* V_O–N complex (2 N in place of 2 O next to the vacancy) near the a-SiO2/a-InGaZnO4 interface in model 2, 1.2 Å into the amorphous InGaZnO4 from interface 1: HSE06 (remark: one site in one model; includes a wider rearrangement of the stack; this method missed its lab check) Et − Ev (+1/0), a-InGaZnO4 1.29 eV
* HfO2 (polar orthorhombic Pca2₁) doped with Gd on 6.25% of the cation sublattice and charge-balanced by vacancies on 1.56% of O sites, (111) film at -1% biaxial strain, one quasi-random Hf30Gd2O63 cell: r²SCAN+rVV10 ECN of Gd 6.4, mean Gd bond length 2.282 Å, ECN of Hf 6.7, mean Hf bond length 2.123 Å, ECN of O 3.4, mean O bond length 2.127 Å